First-principles data

Task: estimate the PBE0-D3(BJ)//ωB97X-D3(BJ) result for the SiH3⁺ + TeCl + 2e⁻ fragmentation channel of gas-phase Te(SiH3)Cl under electron impact (remark: not checked against measurements).
Answer: thermodynamic threshold (T = 0 K) 10.72 eV

Q: What does PBE0-D3(BJ)//ωB97X-D3(BJ) give for dissociative electron capture by gaseous AlH(SiH3) to form the AlH⁻ anion and neutral SiH3 (remark: not checked against measurements)?
A: The thermodynamic threshold (T = 0 K) is 1.35 eV.

Task: estimate the B2GP-PLYP-D3(BJ)//ωB97X-D3(BJ) result for the gas-phase ion-pair formation e⁻ + MoO2(acac) → MoO2⁺ + acac⁻ + e⁻ (acac: acetylacetonato) (remark: not checked against measurements; spin-contaminated).
Answer: thermodynamic threshold (T = 0 K) 11.17 eV

Task: estimate the ωB97M-V//ωB97X-D3(BJ) result for the gas-phase dissociative electron attachment e⁻ + MoSCl4 → MoCl4⁻ + S (remark: not checked against measurements; unsure, as CCSD(T) disagrees).
Answer: thermodynamic threshold (T = 0 K) -0.49 eV

Task: estimate the CCSD(T)//ωB97X-D3(BJ) result for dissociative electron attachment to gas-phase InOBr yielding O⁻ and InBr (remark: not checked against measurements).
Answer: thermodynamic threshold (T = 0 K) 0.90 eV

Q: What does ωB97M-V//ωB97X-D3(BJ) give for the gas-phase dissociative electron attachment e⁻ + MoFCl2 → MoFCl + Cl⁻ (remark: not checked against measurements)?
A: The thermodynamic threshold (T = 0 K) is 0.47 eV.

Q: What does PBE0-D3(BJ)//ωB97X-D3(BJ) give for the gas-phase electron-impact dissociative ionization CuBr2 + e⁻ → Br⁺ + CuBr + 2e⁻ (remark: not checked against measurements; the double hybrid and the other functionals disagree)?
A: The thermodynamic threshold (T = 0 K) is 14.07 eV.

Q: What does PBE0-D3(BJ)//ωB97X-D3(BJ) give for the gas-phase dissociative ionization e⁻ + Mo(cod)(CO) → Mo(CO) + cod⁺ + 2 e⁻ (cod: 1,5-cyclooctadiene) (remark: not checked against measurements; the double hybrid and the other functionals disagree)?
A: The thermodynamic threshold (T = 0 K) is 11.13 eV.

Q: What does PBE0-D3(BJ)//ωB97X-D3(BJ) give for the reaction TiFCl3(g) + e⁻ → TiFCl2⁺(g) + Cl⁻(g) + e⁻ (remark: not checked against measurements)?
A: The thermodynamic threshold (T = 0 K) is 9.43 eV.

Q: What does CCSD(T)//ωB97X-D3(BJ) give for the gas-phase ion-pair formation e⁻ + MeN=CH2 → CH3NCH⁺ + H⁻ + e⁻ (parent molecule: N-methylmethanimine) (remark: not checked against measurements)?
A: The thermodynamic threshold (T = 0 K) is 9.63 eV.

Q: What does CCSD(T)//ωB97X-D3(BJ) give for the gas-phase ion-pair formation e⁻ + GaMeEt → GaMe⁺ + C2H5⁻ + e⁻ (remark: not checked against measurements)?
A: The thermodynamic threshold (T = 0 K) is 9.29 eV.

Task: estimate the r2SCAN-D4//ωB97X-D3(BJ) result for dissociative electron attachment to gas-phase BiI3 yielding I⁻ and BiI2 (remark: not checked against measurements).
Answer: thermodynamic threshold (T = 0 K) -1.08 eV

Task: estimate the CCSD(T)//ωB97X-D3(BJ) result for the gas-phase dissociative ionization e⁻ + SnMeF2 → SnMeF⁺ + F + 2 e⁻ (remark: not checked against measurements).
Answer: thermodynamic threshold (T = 0 K) 12.28 eV

Q: What does PBE0-D3(BJ)//ωB97X-D3(BJ) give for the gas-phase dissociative electron attachment e⁻ + TiH2 → TiH⁻ + H (remark: not checked against measurements)?
A: The thermodynamic threshold (T = 0 K) is 1.98 eV.

Q: What does PBE0-D3(BJ)//ωB97X-D3(BJ) give for the gas-phase dissociative ionization e⁻ + TiCl4(OMe2) → TiCl4 + Me2O⁺ + 2 e⁻ (remark: not checked against measurements)?
A: The thermodynamic threshold (T = 0 K) is 9.95 eV.

Task: estimate the ωB97M-V//ωB97X-D3(BJ) result for the gas-phase dissociative ionization e⁻ + RuCpH(CO) → RuCp(CO)⁺ + H + 2 e⁻ (remark: not checked against measurements).
Answer: thermodynamic threshold (T = 0 K) 9.37 eV

Task: estimate the B2GP-PLYP-D3(BJ)//ωB97X-D3(BJ) result for the gas-phase ion-pair formation e⁻ + SiMe3(NEt2) → SiMe2(NEt2)⁺ + CH3⁻ + e⁻ (remark: not checked against measurements).
Answer: thermodynamic threshold (T = 0 K) 9.06 eV

Q: What does CCSD(T)//ωB97X-D3(BJ) give for the gas-phase ion-pair formation e⁻ + 1,3,5-C6H3F3 → C6H2F3⁺ (SMILES Fc1[c]c(F)cc(F)c1) + H⁻ + e⁻ (parent molecule: 1,3,5-trifluorobenzene) (remark: not checked against measurements)?
A: The thermodynamic threshold (T = 0 K) is 13.96 eV.

Q: What does B2GP-PLYP-D3(BJ)//ωB97X-D3(BJ) give for the gas-phase electron-impact dissociative ionization e + TaF5(AsH3) → TaF4(AsH3)⁺ + F + 2e (remark: not checked against measurements)?
A: The thermodynamic threshold (T = 0 K) is 12.79 eV.

Task: estimate the CCSD(T)//ωB97X-D3(BJ) result for the dissociative attachment process e + BH2(OH) → H + BH(OH)⁻ in the gas phase (remark: not checked against measurements).
Answer: thermodynamic threshold (T = 0 K) 4.30 eV

Q: What does ωB97M-V//ωB97X-D3(BJ) give for the gas-phase dissociative ionization e⁻ + IrCp(CO)(PH3) → Ir(CO)(PH3)⁺ + Cp + 2 e⁻ (remark: not checked against measurements)?
A: The thermodynamic threshold (T = 0 K) is 11.51 eV.

Task: estimate the CCSD(T)//ωB97X-D3(BJ) result for the gas-phase dissociative electron attachment e⁻ + InH2(NEt2) → InH2⁻ + NEt2 (remark: not checked against measurements).
Answer: thermodynamic threshold (T = 0 K) 1.38 eV

Task: estimate the r2SCAN-D4//ωB97X-D3(BJ) result for the gas-phase dissociative ionization e⁻ + SiHFClI → SiHFCl + I⁺ + 2 e⁻ (remark: not checked against measurements).
Answer: thermodynamic threshold (T = 0 K) 13.54 eV

Task: estimate the r2SCAN-D4//ωB97X-D3(BJ) result for the gas-phase dissociative ionization e⁻ + TiF2Cl → TiF2⁺ + Cl + 2 e⁻ (remark: not checked against measurements).
Answer: thermodynamic threshold (T = 0 K) 12.79 eV